Computed values

formula	symmetry	system	method	remark	result
AgAl2S3I	Cm	-	DFT-PBEsol	-	lowest optical phonon at the zone centre (negative if imaginary) 28.15 cm⁻¹; mean electronic relative permittivity 5.498; long-wavelength refractive index (mean over directions) 2.345
Mg2AlBiO6	R3	-	SevenNet-l3i5 (machine-learned potential)	-	lowest optical phonon at the zone centre (negative if imaginary) 185.8 cm⁻¹
Ag2HgGeTe4	I-42m	+1.5% biaxial strain in the (100) plane	DFT-PBEsol	-	lowest optical phonon at the zone centre (negative if imaginary) 24.57 cm⁻¹
Cu3AsS4	P-43m	(001) in-plane biaxial strain of +0.8%	DFT-HSE06	-	lowest optical phonon at the zone centre (negative if imaginary) 66.40 cm⁻¹
TlMgGaCl6	P312	-	PET-OMat-S (machine-learned potential)	-	lowest optical phonon at the zone centre (negative if imaginary) 35.17 cm⁻¹
Ga4SnAs2Se	I-42m	-	SevenNet-l3i5+D3(BJ) (machine-learned potential)	-	lowest optical phonon at the zone centre (negative if imaginary) 61.18 cm⁻¹
RbNbSe3	Cmc21	-	SOGGA11	doubtful: it relaxed to a cell whose proportions differ from the given one's by over 8%	lowest optical phonon at the zone centre (negative if imaginary) 19.53 cm⁻¹
WNiB	Cmcm	-	DFT-PBEsol	-	lowest optical phonon at the zone centre (negative if imaginary) 147.8 cm⁻¹; electron-phonon coupling constant λ 0.342; electrons' mean free path at 300 K 7.123 nm
BiAsSe2Te	P2_1/m	pressurized to 3 GPa	rVV10	-	lowest optical phonon at the zone centre (negative if imaginary) 26.80 cm⁻¹
beryllium peroxide	Pa-3	(001) in-plane biaxial strain of -1%	DFT-r2SCAN	-	lowest optical phonon at the zone centre (negative if imaginary) 327.6 cm⁻¹; mean electronic relative permittivity 3.523; long-wavelength refractive index (mean over directions) 1.877
Mn2RhIn	F-43m	-	PET-OMat-S (machine-learned potential)	not the ground state	lowest optical phonon at the zone centre (negative if imaginary) 141.7 cm⁻¹
hexagonal Al4SiC4	-	-	PET-OMat-S+D3(BJ) (machine-learned potential)	-	lowest optical phonon at the zone centre (negative if imaginary) 80.58 cm⁻¹
TiAlSi	P-62m	-	DFT-PBEsol	-	lowest optical phonon at the zone centre (negative if imaginary) 165.2 cm⁻¹; resistivity from phonons at 300 K (in the basal plane) 77.70 μΩ cm; resistivity from phonons at 300 K (along c) 52.15 μΩ cm; electron-phonon coupling constant λ 0.742; electrons' mean free path at 300 K 3.126 nm
tetragonal scheelite lutetium orthoniobate	-	-	DFT-PBEsol	-	lowest optical phonon at the zone centre (negative if imaginary) 98.80 cm⁻¹; mean electronic relative permittivity 5.042; long-wavelength refractive index (mean over directions) 2.245; birefringence (extraordinary less ordinary index) -0.078
PdPt5Ag2	Immm	uniaxial strain ∥ [001]: -0.8%	DFT-PBEsol	-	lowest optical phonon at the zone centre (negative if imaginary) 82.97 cm⁻¹
Cs3Ag2Br	P4/mmm	lattice fixed to that of Cs3Ag2I	SevenNet-l3i5 (machine-learned potential)	-	lowest optical phonon at the zone centre (negative if imaginary) 10.82 cm⁻¹
Au4Al3	I4/mmm	shear strain of +5.4% between the [110] and [001] directions	EAM (force field)	doubtful: it relaxed to a cell whose proportions differ from the given one's by over 8%	lowest optical phonon at the zone centre (negative if imaginary) 40.35 cm⁻¹
GaAlBAs3	P3m1	-	DFT-PBEsol	-	lowest optical phonon at the zone centre (negative if imaginary) 58.43 cm⁻¹
Sc2BiSe	R-3m	-	PET-MAD-S 1.6 (machine-learned potential)	-	lowest optical phonon at the zone centre (negative if imaginary) 113.0 cm⁻¹
ordered CaGe0.5Si0.5N2	I-4	-	DFT-PBEsol	-	lowest optical phonon at the zone centre (negative if imaginary) 148.7 cm⁻¹; mean electronic relative permittivity 5.362; long-wavelength refractive index (mean over directions) 2.316; birefringence (extraordinary less ordinary index) -0.054
ordered ZnSe0.75Te0.25	Pmm2	-	rVV10	-	lowest optical phonon at the zone centre (negative if imaginary) 43.39 cm⁻¹
ordered LiIn0.5Ga0.5O2	I-4	pressurized to 12 GPa	DFT-r2SCAN	-	lowest optical phonon at the zone centre (negative if imaginary) 141.9 cm⁻¹
ScHgZnAl	F-43m	-	DFT-PBEsol	-	lowest optical phonon at the zone centre (negative if imaginary) 110.4 cm⁻¹
CaSn2S3	P-3m1	-	DFT-HSE06	-	lowest optical phonon at the zone centre (negative if imaginary) 14.25 cm⁻¹